Relaxed structures from a DFT study of these cases:
- the reaction Al(tfac)2* + F* + Htfac(g) → Al(tfac)3* + HF(g) (tfac = trifluoroacetylacetonate) at the added Al atom (originally bonded to 5 F) on α-AlF3(01-12) with one added AlF3 unit
- the reaction Al(tfac)3* → Al(tfac)3(g) (tfac = trifluoroacetylacetonate) at the added Al atom (originally bonded to 5 F) on α-AlF3(01-12) with one added AlF3 unit
- the reaction Al* + 3 F* → AlF3(g) at the added Al atom (originally bonded to 5 F) on α-AlF3(01-12) with one added AlF3 unit
- the reaction Al* + 3 F* + 3 Htfac(g) → Al(tfac)3(g) + 3 HF(g) (tfac = trifluoroacetylacetonate) at the added Al atom (originally bonded to 5 F) on α-AlF3(01-12) with one added AlF3 unit
- the etch reaction AlF3(s) + 3 Htfac(g) → Al(tfac)3(g) + 3 HF(g) (tfac = trifluoroacetylacetonate) of bulk AlF3 (R-3c)
- the added Al atom (originally bonded to 5 F) carrying 2 tfac (the surface has 2 F fewer; tfac = trifluoroacetylacetonate) on α-AlF3(01-12) with one added AlF3 unit
- the added Al atom (originally bonded to 5 F) carrying 3 tfac (the surface has 3 F fewer; tfac = trifluoroacetylacetonate) on α-AlF3(01-12) with one added AlF3 unit

They can include metastable forms and reference structures, such as a clean host or a free molecule. Learned potentials proposed many of the starting structures, and made any amorphous part.

A slab (Al49C15F153H12O6), relaxed in r2SCAN+rVV10 with the first 56 atoms held:
235
Lattice="13.872 0 0 0.5614 13.8607 0 0 0 32.5" pbc="T T F"
F 6.68 0.451 6
F 13.616 0.451 6.001
F 3.353 3.916 6
F 10.285 3.914 6.001
F 6.958 7.379 6.001
F 13.898 7.383 6
F 3.633 10.847 6
F 10.57 10.849 6.001
F 1.965 0.369 7.363
F 8.901 0.369 7.363
F 3.991 1.794 7.396
F 10.927 1.794 7.397
F 5.574 3.834 7.363
F 12.509 3.834 7.362
F 0.663 5.26 7.395
F 7.6 5.259 7.396
F 2.246 7.3 7.363
F 9.181 7.299 7.362
F 4.272 8.725 7.396
F 11.207 8.725 7.395
F 5.854 10.765 7.363
F 12.791 10.765 7.363
F 0.944 12.19 7.396
F 7.88 12.19 7.396
Al 0.153 0.141 7.579
Al 7.089 0.141 7.579
Al 3.762 3.606 7.579
Al 10.697 3.606 7.58
Al 0.434 7.072 7.579
Al 7.37 7.071 7.579
Al 4.042 10.536 7.579
Al 10.978 10.537 7.579
Al 3.605 0.18 7.966
Al 10.541 0.18 7.967
Al 0.277 3.646 7.966
Al 7.214 3.645 7.967
Al 3.886 7.111 7.966
Al 10.822 7.111 7.965
Al 0.559 10.576 7.966
Al 7.494 10.576 7.966
F 6.93 1.913 8.076
F 13.866 1.913 8.076
F 2.002 3.298 8.083
F 8.938 3.297 8.086
F 3.603 5.378 8.076
F 10.539 5.378 8.075
F 5.611 6.763 8.085
F 12.546 6.763 8.082
F 7.211 8.843 8.075
F 14.147 8.843 8.077
F 2.283 10.227 8.084
F 9.219 10.228 8.083
F 3.883 12.308 8.076
F 10.819 12.308 8.077
F 5.891 13.693 8.084
F 12.827 13.693 8.084
F 11.078 3.34 9.419
F 0.798 6.807 9.431
F 7.753 6.8 9.418
F 11.354 10.27 9.419
F 1.074 13.749 9.446
F 8.051 13.731 9.411
F 4.122 3.358 9.469
F 4.4 10.275 9.452
F 3.265 0.628 9.59
F 10.235 0.614 9.616
F 6.907 4.072 9.618
F 13.849 4.069 9.613
F 3.567 7.514 9.616
F 10.504 7.542 9.611
F 7.187 11.004 9.613
F 14.131 10.993 9.618
F 5.47 0.602 10.796
F 12.393 0.609 10.917
F 0.666 2.012 10.909
F 7.624 2.022 10.882
F 9.07 4.075 10.884
F 4.277 5.465 10.934
F 11.208 5.489 10.873
F 5.738 7.52 10.862
F 12.664 7.535 10.893
F 0.938 8.938 10.892
F 7.894 8.945 10.878
F 2.412 10.989 10.945
F 9.346 11.004 10.872
F 4.559 12.397 10.858
F 11.487 12.42 10.877
F 2.141 4.063 10.958
Al 7.209 0.28 11.115
Al 10.82 3.748 11.128
Al 7.483 7.21 11.127
Al 11.094 10.68 11.132
Al 0.275 0.269 11.197
Al 3.893 3.734 11.24
Al 0.547 7.206 11.16
Al 4.165 10.665 11.214
Al 3.748 0.27 11.268
Al 10.679 0.288 11.349
Al 0.415 3.744 11.331
Al 4.017 7.201 11.344
Al 10.951 7.221 11.341
Al 7.634 10.678 11.348
Al 7.357 3.75 11.351
Al 0.692 10.669 11.357
F 3.508 2.015 11.622
F 10.422 2.056 11.617
F 5.628 3.399 11.632
F 12.529 3.427 11.603
F 7.107 5.512 11.621
F 14.019 5.504 11.606
F 2.262 6.876 11.612
F 9.2 6.887 11.608
F 3.773 8.953 11.616
F 10.696 8.982 11.615
F 5.901 10.334 11.609
F 12.799 10.35 11.599
F 7.384 12.447 11.611
F 14.303 12.426 11.616
F 2.571 13.795 11.588
F 9.483 13.825 11.609
F 13.862 0.695 12.939
F 6.883 0.759 12.854
F 10.535 4.23 12.872
F 14.101 7.637 12.908
F 7.176 7.673 12.87
F 10.791 11.15 12.874
F 4.828 13.83 12.935
F 0.759 3.482 13.049
F 3.669 4.133 13.012
F 4.429 6.923 13.046
F 3.934 11.091 12.961
F 11.04 0.011 13.071
F 7.766 3.505 13.085
F 11.316 6.946 13.068
F 1.018 10.353 13.069
F 8.059 10.406 13.065
F 2.17 0.717 14.164
F 4.329 2.12 14.339
F 2.37 7.595 14.336
F 4.563 9.05 14.332
F 1.212 12.496 14.319
F 9.05 0.672 14.422
F 11.22 2.165 14.39
F 0.906 5.581 14.393
F 9.311 7.6 14.415
F 11.462 9.086 14.426
F 6.064 11.103 14.352
F 8.172 12.569 14.41
Al 7.308 0.431 14.491
Al 10.914 3.89 14.512
F 5.786 4.159 14.493
F 7.881 5.635 14.53
Al 7.567 7.378 14.516
Al 11.185 10.832 14.521
F 12.921 11.046 14.482
Al 3.891 0.403 14.618
F 12.66 4.144 14.565
Al 0.648 7.345 14.582
Al 0.442 0.374 14.654
Al 4.325 10.792 14.735
Al 0.574 3.845 14.819
Al 4.05 3.859 14.796
Al 4.124 7.364 14.83
Al 10.834 0.41 14.894
Al 7.513 3.861 14.916
Al 11.07 7.344 14.888
Al 0.843 10.8 14.887
Al 7.758 10.824 14.896
F 2.596 10.463 15.039
F 4.084 12.567 14.987
F 5.66 0.111 15.088
F 12.596 0.089 15.075
F 0.204 2.12 15.057
F 7.165 2.06 15.124
F 2.312 3.522 15.071
F 9.304 3.537 15.095
F 10.745 5.535 15.122
F 3.786 5.597 15.088
F 12.852 7.002 15.069
F 5.941 7.063 15.088
F 0.477 9.002 15.147
F 9.563 10.498 15.101
F 11.037 12.478 15.139
F 7.45 9.018 15.152
F 1.02 0.143 16.341
F 3.461 0.846 16.273
F 3.782 7.781 16.429
F 10.533 0.856 16.481
F 10.793 7.719 16.495
O 4.763 10.553 16.494
F 0.602 11.207 16.504
F 7.549 11.257 16.505
O 4.312 3.457 16.635
F 7.328 4.135 16.568
O 0.372 4.235 16.592
F 1.153 6.845 16.62
F 5.501 5.854 17.276
H 6.058 8.577 17.393
Al 2.302 0.499 17.547
C 4.511 10.022 17.601
C 5.026 3.523 17.67
C 0.704 4.744 17.696
C 0.58 6.281 17.766
F 13.187 6.659 17.787
O 3.152 12.632 17.799
O 1.256 1.905 18.048
C 5.334 4.936 18.209
C 5.521 9.096 18.182
C 3.354 10.348 18.374
C 2.751 11.573 18.397
C 5.468 2.468 18.482
O 3.584 1.063 18.692
H 6.243 9.713 18.729
C 4.844 1.267 18.816
F 1.222 6.829 18.783
H 6.218 13.196 18.771
C 1.043 4.098 18.866
F 4.222 5.288 18.921
H 5.07 8.386 18.871
C 1.245 2.709 19.029
H 6.396 2.674 18.999
F 0.857 12.854 19.001
F 6.366 4.981 19.052
H 3.006 9.609 19.082
C 1.599 11.795 19.376
C 5.626 0.178 19.472
F 0.807 10.743 19.521
H 6.648 0.47 19.702
H 1.175 4.71 19.747
C 1.478 2.201 20.414
H 5.675 13.687 20.369
H 1.376 1.119 20.458
F 2.099 12.105 20.603
H 2.495 2.467 20.716
H 0.792 2.674 21.116

A slab (Al49C15F153H12O6), relaxed in r2SCAN+rVV10 with the first 56 atoms held:
235
Lattice="13.872 0 0 0.5614 13.8607 0 0 0 32.5" pbc="T T F"
F 6.68 0.451 6
F 13.616 0.451 6.001
F 3.353 3.916 6
F 10.285 3.914 6.001
F 6.958 7.379 6.001
F 13.898 7.383 6
F 3.633 10.847 6
F 10.57 10.849 6.001
F 1.965 0.369 7.363
F 8.901 0.369 7.363
F 3.991 1.794 7.396
F 10.927 1.794 7.397
F 5.574 3.834 7.363
F 12.509 3.834 7.362
F 0.663 5.26 7.395
F 7.6 5.259 7.396
F 2.246 7.3 7.363
F 9.181 7.299 7.362
F 4.272 8.725 7.396
F 11.207 8.725 7.395
F 5.854 10.765 7.363
F 12.791 10.765 7.363
F 0.944 12.19 7.396
F 7.88 12.19 7.396
Al 0.153 0.141 7.579
Al 7.089 0.141 7.579
Al 3.762 3.606 7.579
Al 10.697 3.606 7.58
Al 0.434 7.072 7.579
Al 7.37 7.071 7.579
Al 4.042 10.536 7.579
Al 10.978 10.537 7.579
Al 3.605 0.18 7.966
Al 10.541 0.18 7.967
Al 0.277 3.646 7.966
Al 7.214 3.645 7.967
Al 3.886 7.111 7.966
Al 10.822 7.111 7.965
Al 0.559 10.576 7.966
Al 7.494 10.576 7.966
F 6.93 1.913 8.076
F 13.866 1.913 8.076
F 2.002 3.298 8.083
F 8.938 3.297 8.086
F 3.603 5.378 8.076
F 10.539 5.378 8.075
F 5.611 6.763 8.085
F 12.546 6.763 8.082
F 7.211 8.843 8.075
F 14.147 8.843 8.077
F 2.283 10.227 8.084
F 9.219 10.228 8.083
F 3.883 12.308 8.076
F 10.819 12.308 8.077
F 5.891 13.693 8.084
F 12.827 13.693 8.084
F 11.077 3.338 9.419
F 0.799 6.807 9.429
F 7.752 6.802 9.418
F 4.416 10.265 9.428
F 11.354 10.27 9.421
F 8.048 13.731 9.414
F 4.121 3.36 9.472
F 1.071 13.752 9.455
F 3.276 0.621 9.597
F 10.242 0.609 9.62
F 6.91 4.07 9.618
F 13.854 4.064 9.615
F 3.567 7.519 9.613
F 10.501 7.545 9.609
F 7.18 11.003 9.613
F 14.115 10.995 9.615
F 5.472 0.601 10.815
F 12.397 0.606 10.939
F 0.669 2.009 10.919
F 7.627 2.02 10.888
F 9.07 4.073 10.884
F 4.278 5.467 10.935
F 11.205 5.488 10.87
F 5.737 7.525 10.86
F 12.662 7.535 10.884
F 0.937 8.941 10.884
F 7.884 8.949 10.88
F 2.41 10.989 10.89
F 9.342 10.999 10.873
F 4.564 12.398 10.85
F 11.49 12.418 10.883
F 2.143 4.064 10.963
Al 7.213 0.281 11.122
Al 10.82 3.746 11.129
Al 7.482 7.209 11.129
Al 11.095 10.679 11.132
Al 0.281 0.271 11.215
Al 3.893 3.734 11.248
Al 0.545 7.206 11.158
Al 4.159 10.665 11.157
Al 3.752 0.272 11.288
Al 0.417 3.743 11.339
Al 4.016 7.201 11.338
Al 10.95 7.219 11.337
Al 0.694 10.67 11.347
Al 7.629 10.679 11.346
Al 10.682 0.286 11.359
Al 7.358 3.749 11.355
F 3.507 2.014 11.627
F 10.422 2.053 11.621
F 5.63 3.397 11.63
F 12.528 3.426 11.601
F 7.105 5.513 11.621
F 14.018 5.504 11.604
F 2.263 6.88 11.605
F 9.199 6.89 11.603
F 3.772 8.963 11.601
F 10.698 8.982 11.613
F 5.885 10.347 11.612
F 12.804 10.352 11.611
F 7.383 12.445 11.613
F 14.312 12.423 11.621
F 2.577 13.788 11.597
F 9.485 13.82 11.613
F 6.892 0.752 12.864
F 10.53 4.223 12.871
F 14.1 7.649 12.895
F 7.182 7.674 12.872
F 3.881 11.11 12.901
F 10.771 11.153 12.869
F 13.881 0.687 12.965
F 3.678 4.126 13.016
F 4.434 6.939 13.037
F 4.817 13.831 12.965
F 11.034 0.007 13.085
F 0.761 3.47 13.053
F 7.765 3.508 13.088
F 11.311 6.945 13.06
F 1.077 10.371 13.056
F 8.023 10.404 13.072
F 2.181 0.705 14.189
F 0.916 5.59 14.349
F 2.378 7.615 14.295
F 4.539 9.073 14.332
F 1.231 12.497 14.336
F 4.334 2.115 14.35
F 11.214 2.156 14.413
F 9.314 7.598 14.413
F 11.466 9.091 14.419
F 6.021 11.05 14.428
F 12.926 11.056 14.408
F 8.14 12.551 14.394
Al 7.303 0.422 14.505
F 9.049 0.637 14.465
Al 10.917 3.887 14.512
F 12.659 4.136 14.522
F 5.788 4.16 14.497
F 7.881 5.635 14.543
Al 7.568 7.373 14.523
Al 11.191 10.831 14.507
Al 0.658 7.346 14.57
Al 4.274 10.799 14.593
Al 0.463 0.383 14.7
Al 3.889 0.414 14.679
Al 4.052 3.849 14.816
Al 0.574 3.858 14.826
Al 4.117 7.348 14.822
Al 10.846 0.402 14.915
Al 7.51 3.858 14.928
Al 11.073 7.34 14.88
Al 0.827 10.812 14.869
Al 7.768 10.809 14.901
F 12.853 7.011 15.038
F 4.115 12.526 14.977
F 5.661 0.104 15.114
F 12.61 0.083 15.09
F 0.21 2.128 15.091
F 7.168 2.056 15.122
F 2.309 3.534 15.073
F 9.305 3.537 15.092
F 10.752 5.534 15.123
F 3.776 5.593 15.073
F 5.931 7.074 15.062
F 0.478 9.027 15.093
F 2.618 10.497 15.111
F 9.566 10.499 15.094
F 7.458 9.013 15.16
F 11.058 12.461 15.158
F 3.448 0.855 16.32
F 1.051 0.117 16.372
F 3.774 7.781 16.402
F 10.558 0.827 16.51
O 0.319 4.359 16.55
F 1.137 6.986 16.523
F 10.804 7.73 16.485
F 0.534 11.192 16.484
F 7.532 11.257 16.497
O 4.319 3.434 16.631
F 7.339 4.124 16.578
F 4.771 10.323 16.627
F 5.469 5.833 17.211
O 3.642 12.566 17.507
C 0.767 4.891 17.613
Al 2.312 0.392 17.674
C 4.964 3.534 17.711
C 0.566 6.409 17.688
F 13.167 6.753 17.693
O 1.618 2.132 17.891
C 4.468 10.465 17.996
C 5.284 4.971 18.192
C 3.389 11.522 18.171
F 4.158 9.28 18.462
C 5.358 2.543 18.611
F 5.6 10.871 18.558
C 1.29 4.295 18.724
F 1.188 7.006 18.688
O 3.721 0.8 18.798
C 1.587 2.912 18.874
F 4.182 5.381 18.885
O 1.655 13.572 18.911
C 4.884 1.269 18.979
F 6.318 5.05 19.033
C 2.331 11.317 19.026
H 6.2 2.861 19.212
H 13.289 11.858 19.19
H 6.589 13.379 19.18
C 1.433 12.374 19.276
H 2.151 10.339 19.443
H 1.491 4.925 19.577
C 5.793 0.396 19.791
C 14.017 12.11 19.97
H 6.722 0.885 20.07
C 1.903 2.467 20.27
H 1.805 1.394 20.386
H 2.935 2.755 20.494
H 13.663 13.002 20.482
H 14.082 11.262 20.65
H 5.27 0.032 20.677
H 1.26 2.99 20.978

A slab (Al49C15F153H12O6), relaxed in r2SCAN+rVV10 with the first 56 atoms held:
235
Lattice="13.872 0 0 0.5614 13.8607 0 0 0 32.5" pbc="T T F"
F 6.68 0.451 6
F 13.616 0.451 6.001
F 3.353 3.916 6
F 10.285 3.914 6.001
F 6.958 7.379 6.001
F 13.898 7.383 6
F 3.633 10.847 6
F 10.57 10.849 6.001
F 1.965 0.369 7.363
F 8.901 0.369 7.363
F 3.991 1.794 7.396
F 10.927 1.794 7.397
F 5.574 3.834 7.363
F 12.509 3.834 7.362
F 0.663 5.26 7.395
F 7.6 5.259 7.396
F 2.246 7.3 7.363
F 9.181 7.299 7.362
F 4.272 8.725 7.396
F 11.207 8.725 7.395
F 5.854 10.765 7.363
F 12.791 10.765 7.363
F 0.944 12.19 7.396
F 7.88 12.19 7.396
Al 0.153 0.141 7.579
Al 7.089 0.141 7.579
Al 3.762 3.606 7.579
Al 10.697 3.606 7.58
Al 0.434 7.072 7.579
Al 7.37 7.071 7.579
Al 4.042 10.536 7.579
Al 10.978 10.537 7.579
Al 3.605 0.18 7.966
Al 10.541 0.18 7.967
Al 0.277 3.646 7.966
Al 7.214 3.645 7.967
Al 3.886 7.111 7.966
Al 10.822 7.111 7.965
Al 0.559 10.576 7.966
Al 7.494 10.576 7.966
F 6.93 1.913 8.076
F 13.866 1.913 8.076
F 2.002 3.298 8.083
F 8.938 3.297 8.086
F 3.603 5.378 8.076
F 10.539 5.378 8.075
F 5.611 6.763 8.085
F 12.546 6.763 8.082
F 7.211 8.843 8.075
F 14.147 8.843 8.077
F 2.283 10.227 8.084
F 9.219 10.228 8.083
F 3.883 12.308 8.076
F 10.819 12.308 8.077
F 5.891 13.693 8.084
F 12.827 13.693 8.084
F 4.144 3.341 9.422
F 11.063 3.356 9.449
F 0.811 6.797 9.416
F 7.749 6.804 9.42
F 4.406 10.273 9.448
F 11.354 10.265 9.412
F 8.039 13.734 9.413
F 1.073 13.761 9.463
F 3.284 0.619 9.6
F 10.243 0.612 9.616
F 13.844 4.043 9.62
F 6.916 4.076 9.618
F 3.565 7.538 9.613
F 10.5 7.528 9.612
F 7.171 11.006 9.61
F 14.133 10.983 9.618
F 5.466 0.608 10.829
F 12.4 0.602 10.939
F 7.607 2.027 10.884
F 2.136 4.064 10.881
F 9.07 4.075 10.946
F 4.278 5.483 10.877
F 11.205 5.483 10.913
F 5.732 7.532 10.86
F 12.668 7.532 10.873
F 0.942 8.925 10.88
F 7.883 8.951 10.878
F 2.416 10.982 10.936
F 9.338 11.001 10.86
F 4.569 12.4 10.873
F 11.49 12.413 10.863
F 0.687 2.01 10.968
Al 7.211 0.284 11.122
Al 3.882 3.742 11.139
Al 0.548 7.197 11.13
Al 7.481 7.214 11.129
Al 11.094 10.678 11.122
Al 0.279 0.261 11.235
Al 10.829 3.739 11.19
Al 4.164 10.672 11.193
Al 3.749 0.274 11.301
Al 4.019 7.213 11.34
Al 10.951 7.217 11.342
Al 7.628 10.685 11.335
Al 10.683 0.281 11.353
Al 0.423 3.74 11.358
Al 7.35 3.754 11.355
Al 0.692 10.657 11.358
F 3.505 2.039 11.607
F 10.422 2.04 11.625
F 5.596 3.427 11.61
F 12.553 3.414 11.63
F 7.09 5.518 11.616
F 14.028 5.505 11.586
F 2.269 6.875 11.607
F 9.193 6.896 11.614
F 3.776 8.965 11.635
F 10.691 8.981 11.597
F 5.89 10.343 11.618
F 12.8 10.336 11.595
F 7.378 12.448 11.61
F 14.309 12.404 11.616
F 2.584 13.783 11.597
F 9.479 13.818 11.596
F 6.898 0.754 12.864
F 3.592 4.229 12.883
F 10.588 4.175 12.942
F 14.107 7.592 12.89
F 7.144 7.678 12.866
F 10.771 11.147 12.852
F 0.026 0.651 12.968
F 3.922 11.122 12.957
F 4.803 13.84 12.985
F 7.676 3.49 13.089
F 0.844 3.608 13.093
F 4.423 6.939 13.063
F 11.341 6.976 13.057
F 1.056 10.291 13.056
F 8.017 10.417 13.06
F 11.571 13.841 13.067
F 2.202 0.717 14.213
F 1.234 12.444 14.245
F 4.327 2.176 14.265
F 9.045 0.654 14.447
F 11.222 2.133 14.403
F 2.379 7.566 14.367
F 9.298 7.614 14.38
F 4.551 9.08 14.422
F 11.485 9.085 14.405
F 12.929 11.036 14.365
F 8.146 12.558 14.442
Al 7.31 0.437 14.507
Al 3.991 3.895 14.534
F 5.726 4.142 14.547
F 12.706 4.184 14.522
F 7.853 5.629 14.452
Al 0.634 7.352 14.548
Al 7.562 7.363 14.507
Al 11.201 10.825 14.492
F 6.03 11.083 14.465
Al 10.95 3.868 14.644
Al 0.463 0.311 14.737
Al 3.876 0.442 14.704
F 0.948 5.61 14.729
Al 4.278 10.833 14.678
Al 10.845 0.393 14.899
Al 0.58 3.808 14.923
Al 7.502 3.867 14.926
Al 4.137 7.359 14.873
Al 11.061 7.354 14.874
Al 0.824 10.81 14.869
Al 7.785 10.79 14.877
F 12.574 0.034 15.036
F 0.196 2.094 14.989
F 9.259 3.531 15.032
F 9.573 10.461 15.046
F 5.662 0.12 15.079
F 2.383 3.527 15.128
F 3.817 5.552 15.11
F 10.712 5.583 15.053
F 5.939 7.033 15.12
F 12.861 7.032 15.097
F 7.426 9.002 15.123
F 2.604 10.49 15.091
F 11.033 12.444 15.141
F 4.11 12.572 15.109
F 7.157 2.067 15.153
F 0.516 8.98 15.151
F 0.953 0.034 16.321
F 3.657 1.077 16.312
F 10.526 0.789 16.501
F 7.31 4.255 16.546
F 3.806 7.733 16.475
F 10.759 7.755 16.469
F 7.627 11.149 16.505
F 0.473 11.164 16.461
F 11.217 3.584 16.587
F 4.691 10.572 16.628
O 0.35 3.973 16.715
F 12.134 5.415 17.409
H 5.643 5.256 17.459
C 13.414 3.422 17.551
C 12.061 4.128 17.64
H 3.982 5.796 17.701
H 8.056 0.859 17.782
O 4.191 3.114 17.799
H 8.701 12.921 17.808
F 2.924 10.923 17.909
C 4.221 10.988 17.958
O 5.584 0.964 18.104
Al 3.735 1.303 18.117
O 1.951 1.867 18.066
C 4.843 5.344 18.198
C 4.778 12.391 18.231
O 3.915 13.32 18.189
C 13.552 2.326 18.347
C 6.781 13.742 18.278
C 8.271 13.809 18.271
H 6.735 11.599 18.44
C 6.136 12.493 18.411
C 0.843 1.501 18.517
H 1.238 13.287 18.538
F 11.362 3.905 18.729
C 4.489 3.986 18.678
F 4.712 10.055 18.744
H 12.68 2.037 18.915
H 5.159 5.999 19.006
C 0.686 0.233 19.279
H 8.63 13.838 19.305
H 13.627 0.21 19.84
H 1.539 0.072 19.937
O 3.766 1.457 19.962
C 4.477 3.723 20.068
C 4.113 2.506 20.596
H 4.746 4.52 20.742
C 4.094 2.303 22.111
F 4.956 1.335 22.458
F 2.869 1.923 22.51
F 4.421 3.409 22.791

A slab (Al49C15F153H12O6), relaxed in r2SCAN+rVV10 with the first 56 atoms held:
235
Lattice="13.872 0 0 0.5614 13.8607 0 0 0 32.5" pbc="T T F"
F 6.68 0.451 6
F 13.616 0.451 6.001
F 3.353 3.916 6
F 10.285 3.914 6.001
F 6.958 7.379 6.001
F 13.898 7.383 6
F 3.633 10.847 6
F 10.57 10.849 6.001
F 1.965 0.369 7.363
F 8.901 0.369 7.363
F 3.991 1.794 7.396
F 10.927 1.794 7.397
F 5.574 3.834 7.363
F 12.509 3.834 7.362
F 0.663 5.26 7.395
F 7.6 5.259 7.396
F 2.246 7.3 7.363
F 9.181 7.299 7.362
F 4.272 8.725 7.396
F 11.207 8.725 7.395
F 5.854 10.765 7.363
F 12.791 10.765 7.363
F 0.944 12.19 7.396
F 7.88 12.19 7.396
Al 0.153 0.141 7.579
Al 7.089 0.141 7.579
Al 3.762 3.606 7.579
Al 10.697 3.606 7.58
Al 0.434 7.072 7.579
Al 7.37 7.071 7.579
Al 4.042 10.536 7.579
Al 10.978 10.537 7.579
Al 3.605 0.18 7.966
Al 10.541 0.18 7.967
Al 0.277 3.646 7.966
Al 7.214 3.645 7.967
Al 3.886 7.111 7.966
Al 10.822 7.111 7.965
Al 0.559 10.576 7.966
Al 7.494 10.576 7.966
F 6.93 1.913 8.076
F 13.866 1.913 8.076
F 2.002 3.298 8.083
F 8.938 3.297 8.086
F 3.603 5.378 8.076
F 10.539 5.378 8.075
F 5.611 6.763 8.085
F 12.546 6.763 8.082
F 7.211 8.843 8.075
F 14.147 8.843 8.077
F 2.283 10.227 8.084
F 9.219 10.228 8.083
F 3.883 12.308 8.076
F 10.819 12.308 8.077
F 5.891 13.693 8.084
F 12.827 13.693 8.084
F 11.076 3.343 9.423
F 0.806 6.799 9.411
F 7.752 6.798 9.418
F 11.355 10.269 9.418
F 8.05 13.732 9.413
F 4.116 3.358 9.472
F 4.398 10.274 9.454
F 1.075 13.758 9.452
F 3.271 0.622 9.593
F 10.238 0.615 9.616
F 6.917 4.067 9.621
F 13.861 4.06 9.619
F 3.561 7.517 9.612
F 10.49 7.542 9.608
F 7.188 11.002 9.614
F 14.132 10.997 9.617
F 5.472 0.599 10.803
F 12.397 0.611 10.919
F 7.631 2.02 10.892
F 9.074 4.078 10.903
F 4.269 5.463 10.929
F 11.207 5.49 10.874
F 5.734 7.516 10.857
F 12.656 7.539 10.853
F 0.936 8.94 10.873
F 7.893 8.942 10.878
F 9.347 11.002 10.872
F 4.561 12.393 10.864
F 11.492 12.419 10.874
F 0.673 2.019 10.951
F 2.139 4.065 10.987
F 2.411 10.985 10.952
Al 7.212 0.278 11.12
Al 10.822 3.747 11.135
Al 0.539 7.21 11.118
Al 7.48 7.208 11.127
Al 11.095 10.681 11.13
Al 0.278 0.269 11.206
Al 3.896 3.729 11.248
Al 4.166 10.662 11.218
Al 3.752 0.265 11.276
Al 10.682 0.288 11.349
Al 4.012 7.198 11.334
Al 10.946 7.222 11.333
Al 7.635 10.675 11.35
Al 7.361 3.748 11.362
Al 0.413 3.753 11.351
Al 0.691 10.669 11.357
F 3.509 2.01 11.624
F 10.424 2.056 11.62
F 5.632 3.395 11.629
F 12.531 3.428 11.604
F 7.104 5.511 11.622
F 14.007 5.52 11.589
F 2.248 6.881 11.599
F 9.198 6.887 11.61
F 3.77 8.948 11.615
F 10.697 8.982 11.611
F 5.901 10.328 11.609
F 12.8 10.345 11.597
F 7.386 12.444 11.612
F 14.304 12.422 11.621
F 2.573 13.789 11.59
F 9.487 13.821 11.608
F 13.865 0.68 12.946
F 6.886 0.753 12.859
F 10.565 4.231 12.886
F 14.054 7.644 12.86
F 7.169 7.668 12.869
F 10.797 11.153 12.873
F 4.825 13.826 12.945
F 3.69 4.12 13.016
F 4.42 6.912 13.033
F 3.933 11.081 12.964
F 11.044 0.008 13.068
F 7.764 3.514 13.1
F 0.715 3.585 13.094
F 11.324 6.952 13.06
F 1.007 10.33 13.073
F 8.062 10.398 13.064
F 2.173 0.705 14.172
F 2.345 7.59 14.264
F 4.543 9.037 14.331
F 6.063 11.087 14.347
F 1.213 12.484 14.319
F 9.053 0.666 14.419
F 4.335 2.103 14.356
F 11.23 2.169 14.377
F 9.303 7.603 14.408
F 11.454 9.086 14.412
F 8.174 12.561 14.406
Al 7.31 0.423 14.498
Al 10.917 3.89 14.535
F 5.788 4.154 14.515
Al 0.623 7.377 14.498
Al 7.554 7.376 14.519
Al 11.183 10.835 14.523
F 12.924 11.024 14.491
Al 3.891 0.391 14.639
F 0.908 5.627 14.611
F 7.869 5.639 14.563
Al 0.446 0.363 14.665
F 12.658 4.156 14.695
Al 4.326 10.782 14.743
Al 4.056 3.84 14.814
Al 4.099 7.351 14.805
Al 10.84 0.413 14.891
Al 0.575 3.834 14.899
Al 7.51 3.854 14.947
Al 11.055 7.352 14.879
Al 0.847 10.8 14.894
Al 7.757 10.82 14.897
F 0.196 2.106 15.035
F 2.316 3.501 15.038
F 2.593 10.454 15.036
F 4.083 12.553 14.99
F 5.663 0.098 15.094
F 12.598 0.076 15.073
F 7.17 2.052 15.131
F 9.308 3.538 15.109
F 3.765 5.586 15.069
F 10.731 5.551 15.107
F 12.855 7.034 15.07
F 5.914 7.077 15.072
F 9.564 10.494 15.1
F 11.043 12.477 15.138
F 0.503 8.976 15.182
F 7.447 9.013 15.156
F 1.017 0.14 16.348
F 3.449 0.808 16.299
F 3.663 7.745 16.392
F 10.54 0.871 16.471
F 10.808 7.721 16.492
O 4.76 10.537 16.491
F 0.599 11.192 16.509
F 7.551 11.248 16.503
O 4.279 3.42 16.641
F 7.331 4.118 16.597
O 0.479 4.038 16.703
F 5.468 5.841 17.148
H 1.811 6.438 17.109
H 13.899 6.591 17.228
H 5.975 8.46 17.339
Al 2.298 0.438 17.585
C 4.516 9.987 17.596
C 4.889 3.583 17.737
C 0.807 4.678 17.743
C 0.921 6.167 17.693
O 3.076 12.561 17.806
C 5.535 9.048 18.14
O 1.246 1.776 18.179
C 5.165 5.044 18.156
C 3.366 10.288 18.376
C 2.712 11.49 18.398
H 6.332 9.664 18.571
O 3.623 0.904 18.724
C 5.253 2.644 18.698
F 3.998 5.503 18.693
H 1.045 6.603 18.681
H 5.127 8.4 18.912
C 1.057 4.008 18.962
F 0.77 12.686 19.024
C 4.745 1.388 19.065
C 1.247 2.651 19.103
F 6.106 5.178 19.093
H 3.046 9.542 19.09
H 6.027 3.001 19.363
F 0.764 10.549 19.411
C 1.53 11.637 19.361
H 6.305 13.47 19.576
H 1.16 4.612 19.852
C 5.514 0.568 20.05
H 6.439 1.039 20.369
C 1.499 2.16 20.545
F 1.474 0.831 20.62
F 1.991 11.864 20.614
H 4.882 0.349 20.914
F 2.696 2.584 20.994
F 0.568 2.642 21.381
